the electron-attachment-induced cleavage of vapor-phase HfF(NH3) into neutral Hf(NH3) and the atomic fluorine anion was studied in CCSD(T)//ωB97X-D3(BJ) (remark: not checked against measurements), where its Eth (thermochemical, 0 K) equals 3.88 eV.
Within optB88-vdW//rev-vdW-DF2, the reaction Sc(CH3CH(CH2)CH3)Cp2* → Sc(CH3C(CH2)CH3)Cp2* + H* on Al/Sc-terminated Al3Sc(111) (remark: this method puts whole depositions too far uphill; a pose with a barely broken bond is lower) is found to have a ΔrE for separately adsorbed species of 0.12 eV.
the decomposition of adsorbed Si3H8 to adsorbed SiH3SiHSiH3 and adsorbed H on silicon-terminated CoSi2(111) with 16.1 preadsorbed silicon atoms per square nanometer (lateral cell area: 1.12 nm²) was studied in harmonic transition-state theory on RPBE//rev-vdW-DF2 (remark: the reactant is unbound in this method, so this means little), where its log10(k1/s⁻¹), forward step, T = 200 °C equals 6.1, its log10(k1/s⁻¹), forward step, T = 300 °C equals 7.2 and its log10(k1/s⁻¹), forward step, T = 400 °C equals 8.0.
B substituting for Se in free-standing monolayer 1T-PtSe2 was studied in HSE06 (remark: depends on the cell's size; a hybrid suits the metal reservoir poorly; a lower bound, as the guest's own compounds aren't counted; not checked against measurements), where its zero-charge defect formation energy, platinum-rich growth conditions, α phase of boron as reference equals 1.70 eV and its zero-charge defect formation energy, selenium-rich growth conditions, α phase of boron as reference equals 2.48 eV.
Within HSE06, a Cl interstitial defect (Cl(i)) in tetragonal BaTiO3 (remark: the perfect host is probably unstable at 0 K; a lower state may be missing; the guest may have taken a host atom's site; the host's gap is unsure; this method missed its lab check) is found to have an E(+1/−1) - E_VBM of 2.39 eV and an E_CBM - E(+1/−1) of 0.97 eV.
Within rev-vdW-DF2, adsorbed HN(CH3)2 on Ru(0001) (remark: this method missed its lab check) is found to have an E_ads (negative if bound) of -1.41 eV and an E_form (ref. CH4(g), NH3(g), H2(g)) of 0.48 eV.
a tetragonal CuAl2(301) slab in No. 140 (outer planes as cut: Cu/Al/Al/Cu at depths of 0.0/0.4/0.5/0.9 Å, axes: 6.0 × 6.0 × 4.9 Å) was studied in optB88-vdW//rev-vdW-DF2 (remark: not checked against measurements), where its work function φ equals 4.31 eV.
An O atom (bonded to 2 In and 2 Zn; 3.35 Å from the defect) (the lower in coupling of 2 such) at interstitial H (charge -1; as a hydroxyl; nearest metals Zn at 2.3 Å, Zn at 2.4 Å, In at 2.7 Å, Zn at 2.7 Å and Zn at 2.8 Å) in amorphous indium-zinc oxide (1:3 In:Zn) was studied in HSE06 on r2SCAN geometries (remark: such values missed their lab check; a learned potential made the glass; it may ionize in a larger cell; metals trap two of the electrons, and in HSE06 such forms are almost never as stable as charge +1; the sign means little, as η is near 1), where its ¹⁷O quadrupolar coupling constant C_Q equals -1.74 MHz.
the gas-phase dissociation Sn(OAc)⁻ (rearranged) → Sn + OAc⁻ was studied in ωB97M-V//ωB97X-D3(BJ) (remark: not checked against measurements; an atom's spin-orbit lowering may be too small), where its dissociation energy at 0 K equals 1.63 eV.
Within HSE06, a C vacancy near the interface of SiO2 on 4H-SiC(1-100) (4-fold Si-coordinated site in 4H-SiC, 5.6 Å away from interface 1) (remark: one site in one model) is found to have an integrated spin density in charge state -2 of 2 Bohr magnetons, a shortest distance between Si atoms on opposite sides of the vacancy, charge state -2 of 2.68 Å and a maximum Hirshfeld spin moment on a single atom (Si), charge state -2 of 0.35 Bohr magnetons.
Ca-Si co-doped wurtzite GaN with 8.33% Ca and 8.33% Si on the cation sites (fully relaxed, single Ga40Ca4Si4N48 SQS, single domain) was studied in LDA (remark: not checked against measurements), where its second-order elastic constant C11 equals 322 GPa, its second-order elastic constant C12 equals 130 GPa, its second-order elastic constant C13 equals 108 GPa, its second-order elastic constant C33 equals 346 GPa and its second-order elastic constant C44 equals 83 GPa.
Within r2SCAN+rVV10, polar orthorhombic ZrO2 (space group 29) with cation-site Gd at 6.25% and compensating O vacancies on 1.56% of the O sublattice ((001) film, +1% biaxial strain, one Zr30Gd2O63 SQS) is found to have a cell volume normalised by the number of cation sites of 34.87 Å3, an average polar anion displacement relative to the fluorite structure of 0.254 Å and a mean in-plane stress (tensile positive) of 4.1 GPa.